{"compound": "amorphous InGaZnO4 with 6.9×10¹⁴ OH/cm²", "system": "tetrakis(dimethylamido)hafnium adsorbed, 1.16 nm² supercell", "method": "transition-state theory on ωB97M-V//r2SCAN+rVV10", "remark": "not checked against measurements; a lower, reacted state exists; one patch of a glass that a learned potential made; the slab has a lower form", "Arrhenius activation energy of molecular desorption (250 °C) [eV]": 2.69, "log10 of the rate constant of molecular desorption in s⁻¹ (150 °C)": -9.1, "log10 of the rate constant of molecular desorption in s⁻¹ (250 °C)": -2.9, "log10 of the rate constant of molecular desorption in s⁻¹ (350 °C)": 1.2, "log10 of the rate constant of molecular desorption in s⁻¹ (450 °C)": 4.2}
{"compound": "gaseous GeF3(NH2)", "system": "name: aminotrifluorogermane", "method": "binary-encounter-Bethe (BEB) theory on Hartree-Fock orbitals with an ωB97M-V threshold", "remark": "not checked against measurements", "total electron-impact ionization cross section at 100 eV [Å²]": 7.28, "total electron-impact ionization cross section at 200 eV [Å²]": 6.56, "total electron-impact ionization cross section at 500 eV [Å²]": 4.26, "total electron-impact ionization cross section at 1000 eV [Å²]": 2.69}
{"compound": "As2Se3", "space_group": "C2/m, monoclinic", "system": "chlorine at an interstitial site, μ_i = μ_i(pure element) for every species", "method": "rev-vdW-DF2 with HSE06 band edges", "remark": "a lower state may be missing; not converged with the cell's size; not checked against measurements", "formation energy with Fermi level in mid gap [eV]": 0.70, "most stable charge with Fermi level in mid gap [e]": 1}
{"compound": "gaseous dimethylcadmium (CdMe2)", "system": "C atom (bonded to 3 H and Cd; one of 2 alike), one molecule in free space", "method": "RPBE ΔSCF on r2SCAN+rVV10 geometries", "remark": "its lab check passed, but lacked some of these elements", "core-level C 1s binding energy (from the vacuum level, calibrated to one measured line) [eV]": 289.35, "core-level C 1s binding-energy shift (relative to C bonded to 4 H in gaseous CH4) [eV]": -1.49}
{"compound": "h-BN", "system": "nickel at an interstitial site", "method": "r2SCAN+rVV10 with HSE06 band edges", "remark": "a lower state may be missing; less sure for a partly filled d or f shell; an unsure finite-size correction; the host's gap may be too narrow", "transition level above valence band (+2/+1) [eV]": 0.90, "transition level below conduction band (+2/+1) [eV]": 4.61}
{"compound": "coincidence interface of Mo(110) with β-Si3N4(0001)", "system": "15:2 supercell match, relative rotation 19.5°, with the strain (3.6% and 1.5%) applied to Si3N4", "method": "r2SCAN+rVV10", "remark": "not checked against measurements; an idealized interface; the partner is strained, as a thick film wouldn't be; a lower structure may exist", "work of cleaving inside the Mo, leaving its interfacial layer attached [J/m²]": 6.49}
{"compound": "ruthenium film growth reaction Ru(CO)5(g) + 5 N2O(g) → Ru(s) + 5 CO2(g) + 5 N2(g)", "method": "ωB97M(2) with measured sublimation enthalpies", "remark": "the same calculation in ωB97M-V missed its lab check", "reaction enthalpy at 298 K [eV]": -16.65}
{"compound": "Σ31 (7-32)[11-2] symmetric tilt grain boundary in bcc W", "method": "r²SCAN", "remark": "not checked against measurements", "work of separation [J/m²]": 5.22}
{"compound": "hydroxylated α-cristobalite SiO2(101) (single silanols, 4.9 OH/nm²)", "system": "surface O atom (bonded to Si, and to Mo of the adsorbate; 0.3 Å below the adsorbate-free surface's top heavy atom) beside the adsorbed product of the step O-H* + MoOCl4 → O-MoCl4(OH)*, coverage = 0.61/nm2", "method": "HSE06 ΔSCF on r2SCAN+rVV10 geometries", "remark": "its lab check passed, but had no case like this; the product may have lower forms", "core-level O 1s binding energy (from the vacuum level of the adsorbate-free surface, calibrated to one measured line) [eV]": 537.31, "core-level O 1s binding-energy shift (relative to the substrate's own line) [eV]": -0.64}
{"compound": "gas-phase reaction Ta(SH)⁺ → Ta + SH⁺", "method": "ωB97M-V//ωB97X-D3(BJ)", "remark": "not checked against measurements; an atom's spin-orbit lowering may be too small", "dissociation energy at 0 K [eV]": 6.32}
{"compound": "B-Ta2O5", "space_group": "C2/c, monoclinic", "system": "gallium replacing tantalum", "method": "r²SCAN", "unpaired electrons (charge 0)": 0.0, "unpaired electrons (charge -1)": 1, "unpaired electrons (charge -2)": 0.0, "local moment on the Ga atom (charge -1, in its PAW sphere) [μB]": -0.01}
{"compound": "a 2-atom Co cluster on bare Si(100), with buckled dimers (p(2×2))", "method": "r2SCAN+rVV10", "remark": "this method missed its lab check; reactions weren't searched for, so a lower one may exist", "energy of a form that breaks surface bonds, relative to the lowest intact form [eV]": 0.02}
{"compound": "Si–O bond cleavage in SiF3-OSi(OH)3 (SiO2 cluster model) by HF2⁻ and NH4⁺ in aqueous solution", "system": "reactants plus 3 explicit H2O, preformed etchant complex conc. 1 M, associative mechanism", "method": "LC-ωPBE-D3(BJ)/SMD//B3LYP-D4", "remark": "this method missed its lab check", "Gibbs energy of the reactant complex relative to the separated reactants (25 °C) [kJ/mol]": 11.3, "Gibbs energy of the first transition state relative to the separated reactants (Si-F forms and H transfer, 25 °C) [kJ/mol]": 19.4, "Gibbs energy of the first intermediate relative to the separated reactants (adduct, 25 °C) [kJ/mol]": -24.4, "Gibbs energy of the second transition state relative to the separated reactants (Si-F forms and H transfer, 25 °C) [kJ/mol]": -0.6, "Gibbs energy of the second intermediate relative to the separated reactants (adduct, 25 °C) [kJ/mol]": -25.3, "Gibbs energy of the third intermediate relative to the separated reactants (adduct, 25 °C) [kJ/mol]": -31.9}
{"compound": "gas-phase dissociation ZnMePh → ZnPh + CH3", "method": "ωB97M-V//ωB97X-D3(BJ)", "remark": "not checked against measurements", "bond dissociation energy at 0 K [eV]": 3.18}
{"compound": "NH3 binding to [Ir(NH3)4(H2O)2]³⁺ in water (giving [Ir(NH3)5(H2O)]³⁺ + H2O)", "method": "PBE0-D3(BJ)/SMD//B3LYP-D4 with 12 explicit outer waters", "remark": "the same calculation in ωB97M-V/SMD missed its lab check; the method's mean absolute error on like measurements is 2.2 log units", "log10 of the binding constant at 25 °C": 10.9}
{"compound": "single Ga atom on freestanding 1H-MoS2 monolayer with one S vacancy in the top S layer", "system": "adsorbed from above", "method": "r2SCAN+rVV10", "remark": "this method missed its lab check", "height above the sheet's mid-plane [Å]": 2.64}